{"compound": "AuInLa", "space_group": "Pnma", "method": "DFT-PBEsol", "lowest zone-centre optic mode frequency (negative when imaginary) [cm⁻¹]": 44.77}
{"compound": "In2AlAs2Sb", "space_group": "I-4m2", "system": "(100) surface, 4.3 Å film", "method": "DFT-HSE06", "γ_surf [J m-2]": 0.44}
{"compound": "Al11Cu (100) surface", "space_group": "C2/m", "system": "21.7 Å thick layer", "method": "DFT-PBEsol", "DOS within ~0.2 eV of EF [states/eV per atom]": 0.390}
{"compound": "BiNa3Sb2Sr3 (10-10) surface", "space_group": "P-62m", "system": "7.1 Å thick layer", "method": "HSEsol+SOC", "calculated Eg^dir [eV]": 0.524}
{"compound": "AsP3", "space_group": "Cm", "system": "sheet, 1 layer", "method": "HSE06+BSE", "exciton binding energy (lowest direct state) [eV]": 0.728, "E_opt (first bright exciton) [eV]": 1.929}
{"compound": "CaCu2Ga2Sc", "space_group": "P-3m1", "method": "PET-OMAD-S (machine-learned potential)", "lowest zone-centre optic mode frequency (negative when imaginary) [cm⁻¹]": 98.23}
{"compound": "ReSTe", "space_group": "P-1", "system": "two-dimensional structure, 2L", "method": "DFT (LDA)", "calculated Eg^dir [eV]": 1.000}
{"compound": "Pd2BiO4", "space_group": "P-1", "system": "Pb substituting for Bi, 1 in 4", "method": "DFT-HSE06", "remark": "doubtful: a missing or small moment may come from starting with too little spin, or none", "substitution energy [eV]": 0.65}